| formula | system | theory | pull-back force on AlBr at 23.37 fs [eV/Å] | pull-back force on AlBr at 46.72 fs [eV/Å] | pull-back force on AlBr at 70.09 fs [eV/Å] | pull-back force on AlBr at 101.26 fs [eV/Å] | pull-back force on AlBr at 144.11 fs [eV/Å] | pull-back force on AlBr at 202.55 fs [eV/Å] |
|---|---|---|---|---|---|---|---|---|
| (111) surface of aluminum, initially bare, with 1.2 bromine atoms added per square nanometer | recoil ejection of AlBr from the surface, single 2.963 eV recoil event, entire AlBr fragment knocked perpendicularly away from the surface, initially held by 6 Al–Al bonds with its Al atom 2.37 Å lower than the highest atom, lateral cell area 0.83 nm², 0 K | r²SCAN molecular dynamics | 0.51 | 1.03 | 1.49 | 1.38 | 0.77 | 0.31 |